First-principles data

* 3C-silicon carbide, C vacancy defect, lowest formation energy configuration for each q: hybrid DFT (HSE06) (remark: not checked against measurements) ΔE^f (q = 0, hydrostatic, ΔV/V0 = -1.5%) -55 meV, ΔE^f (q = 0, hydrostatic, ΔV/V0 = +1.5%) 44 meV, formation energy shift for q = 0 under -2% in-plane biaxial strain on (001), energetically preferred orientation -677 meV, formation energy shift for q = 0 under +2% in-plane biaxial strain on (001), energetically preferred orientation -182 meV, change in defect formation energy at -1% strain under uniaxial stress along [110] for charge state 0, most favorable orientation -168 meV, change in defect formation energy at +1% strain under uniaxial stress along [110] for charge state 0, most favorable orientation -51 meV
* atomic H adsorbed on bare NiSi(010), in the setting Pnma, whose b is the shortest axis, adsorbate surface density 0.89 × 10¹⁸ m⁻²: rev-vdW-DF2 (remark: may include a relaxation of the slab itself; the thin slab distorts; the surface is metastable, as it has a lower form) shortest bond from adsorbate H to surface Si 1.51 Å
* hexagonal gallium nitride, complex of F in an interstitial position and F in an interstitial position, charge -1, spin 1/2, about Cs symmetry, nucleus: Ga with 4 N at 1.90 to 1.97 Å, 1.9 Å from the atom with the most spin, mean of 2 alike: hybrid DFT (HSE06) (remark: the isotropic part lacks core polarization) smallest-magnitude principal value of the ⁶⁹Ga hyperfine tensor -87.7 MHz, intermediate-magnitude principal value of the ⁶⁹Ga hyperfine tensor -88.8 MHz, largest-magnitude principal value of the ⁶⁹Ga hyperfine tensor -93.9 MHz
* amorphous InGaZnO4 of low density (5.24 g/cm³), In atom (bonded to 5 O; 3.13 Å from the defect) at an O vacancy holding one H (charge +1; as H on metal; the missing O was bonded to 2 In and 1 Ga; nearest metals In at 2.0 Å, Ga at 2.0 Å, In at 2.1 Å, Ga at 3.0 Å and In at 3.5 Å): HSE06 on r²SCAN geometries (remark: such values missed their lab check, which had only other elements; a learned potential made the glass) indium-115 quadrupolar coupling C_Q -413 MHz
* bare Pt(111), bis(dimethylamino)dimethylsilane adsorbed, 1.07 nm² cell: transition-state theory on optB88-vdW//r²SCAN+rVV10 (remark: not checked against measurements; its electronic state is in doubt) activation energy for molecular desorption from the Arrhenius equation at 250 °C 1.58 eV, 150 °C rate constant for desorption as the intact molecule, as log10(k/s⁻¹) 1.9, 250 °C rate constant for desorption as the intact molecule, as log10(k/s⁻¹) 5.6, 350 °C rate constant for desorption as the intact molecule, as log10(k/s⁻¹) 8.0, 450 °C rate constant for desorption as the intact molecule, as log10(k/s⁻¹) 9.7
* perovskite (SrTiO3)_8 containing 6 substitutional Sn at Ti positions, single SQS, zero stress, space group P21, pseudocubic axes with a ≤ b ≤ c: DFT-PBEsol (remark: not checked against measurements) lattice parameter along the a axis 4.003 Å, b-axis length 4.007 Å, cell parameter along the c axis 4.012 Å, V per formula unit 64.36 Å³, ⟨B–X–B⟩ angle (B = octahedral cation, X = bridging anion) 159.2 degrees
* CoSi2 (cobalt disilicide) (Fm-3m): RPBE on rescaled r²SCAN geometries (remark: not checked against measurements) bulk ballistic G/A along [10-1] (T = 300 K) 0.783 ×10¹⁵ S/m²
* zinc-blende aluminum arsenide (F-43m), complex of O at the As position and H in an interstitial position, charge 0, Cs symmetry, local vibrational mode: the 8th highest of 10 found about its light atoms, in a phonon gap: DFT (r2SCAN) (remark: its lab check passed, but had no case like this; further local modes may be missing) harmonic wavenumber 250 1/cm, harmonic frequency ω with the defect oxygen atom labeled as ¹⁸O instead of ¹⁶O 248 1/cm
* fcc Rh Σ9 (5 5 11)/(1 1 13) [1-10] asymmetric tilt GB: DFT (r2SCAN) (remark: not checked against measurements; may depend on the cell's size) work of decohesion to relaxed, pristine free surfaces 4.15 J m⁻²
* trigonal Te (P3121), Se on Te's site: DD-RSH-CAM (remark: this method missed its lab check) only stable charge state 0.00 e
* Si–O bond cleavage in Si(OH)3-OSiH3 (a cluster model of SiO2) by aqueous F⁻ in the presence of NH4⁺, microsolvated by 3 additional H2O, c(preassociated etchant) = 1 mol/L, associative path: PBE0-D3(BJ)/SMD//B3LYP-D4 (remark: this method missed its lab check) Gibbs free energy barrier at 25 °C (largest rise from the reactants or any preceding minimum) 60.4 kJ/mol, log10 of the reaction rate per bond in 1/s from the Eyring equation at 25 °C with the preassociated etchant complex at 1 M 2.2
* a Ge dangling bond (backed by two Ge and one O) with added H near the interface of Al2O3 on Ge(001), 0.2 Å into the Ge from interface 2, the lower (001) face of Ge against Al2O3: DFT (r2SCAN) (remark: one site in one model; a lower structure may be missing; not checked against measurements) energy of the passivation reaction with respect to free H2 molecules, for a Fermi level at the center of the Ge bandgap (negative values exothermic) -0.38 eV
* polar orthorhombic (Pca21) Hf0.75Zr0.25O2 with uncompensated vacancies on 1.56% of the O sites, stress-free, one quasi-random Hf24Zr8O63 cell, single domain, axis 1 the long one and 3 along the polarization as counted from fluorite: DFT-PBEsol (remark: not checked against measurements) stiffness matrix element C11 382 GPa, stiffness matrix element C22 385 GPa, stiffness matrix element C33 366 GPa, stiffness matrix element C23 126 GPa, stiffness matrix element C13 116 GPa, stiffness matrix element C12 152 GPa
* gaseous TiF4(NCMe), name: (acetonitrile)tetrafluorotitanium: PBE0-D3(BJ)//ωB97X-D3(BJ) (remark: not checked against measurements) vertical ionization energy 12.70 eV, IP_ad (cation rearranges during geometry optimization) 10.62 eV, EA_v 0.34 eV, adiabatic EA (anion relaxes to weakly associated fragments) 1.59 eV, vertical detachment energy (VDE) of the anion as a loosely bound fragment complex 3.11 eV
* hydroxylated wurtzite ZnO(0001), with 5.6 bridging OH per nm², surface Zn atom (bonded to 5 O; 1.2 Å below the adsorbate-free surface's top heavy atom; one of 2 alike) beside reacted H2S (split into SH (on Zn) and H (on O)), coverage 0.92 per nm²: PBEsol ΔSCF on r²SCAN+rVV10 geometries (remark: its lab check passed, but had no case like this; the slab has an unscreened polarization field; the slab's own field lowers the top's lines by roughly 0.2 eV against the substrate's; other products may be lower) ΔBE(Zn 2p3/2) vs. the substrate peak 0.16 eV
* additional ruthenium atom in the amorphous Ti35Al15N50 matrix, largest interstitial voids as initial sites, relaxed, arithmetic mean over sites: DFT (r2SCAN) (remark: this method missed its lab check; a learned potential made the glass; single hops understate the barrier to diffusion) lowest hopping barrier (single jump) 1.43 eV, solution energy at the saddle point of the lowest-barrier hop, relative to bulk Ru 2.76 eV